Calculated properties

When an As-on-Se substitution in a sheet of Al₂TeSe (1 of 9 replaced) is calculated with PBE0@PBE (remark: doubtful), the E_vac − E_VBM is 5.94 eV.
We ran HSE06@PBE on the (010) orthorhombic HfSiO₄ surface (Cmmm) (13.0 Å thin film) and found that its E_vac − E_VBM is 8.54 eV.
When the (112̄0) rhombohedral Cd₂PI surface (R3m) (4.3 Å thin film) is calculated with PBEsol, the E_vac − E_VBM is 5.70 eV.
We ran vdW-DF-cx on a sheet of ZrNCl (R-3m) (3 layers) and found that its E_vac − E_VBM is 6.66 eV.
We ran PW91+U on a (111)-oriented film of Li₂Te (thickness ≈ 11 Å, In substituted for the outermost Li) and found that its E_vac − E_VBM is 4.47 eV.
We ran PBEsol on the (112̄0) trigonal GaAlNP surface (P3m1) (3.5 Å thin film) and found that its E_vac − E_VBM is 5.58 eV.
We ran r2SCAN on a sheet of InAlGaSe2S (remark: doubtful) and found that its E_vac − E_VBM is 6.07 eV.
We ran LDA on the (101̄0) H₄NF-I surface (7.5 Å thin film) and found that its E_vac − E_VBM is 7.11 eV.
When the (010) orthorhombic In₂GaP₂As surface (Imm2) (18.4 Å thin film) is calculated with PBE, the E_vac − E_VBM is 4.97 eV.
When the (11-20) surface of wurtzite InN (P63mc) (9.0 Å film) is calculated with PBEsol+D3, the E_vac − E_VBM is 5.39 eV.
When an Au-on-Hg substitution in a sheet of HgSO₄ (1 of 4 replaced) is calculated with PBE, the E_vac − E_VBM is 7.08 eV.
We ran HSE06+D3(BJ) on a sheet of Sb2Te3 and found that its E_vac − E_VBM is 5.08 eV.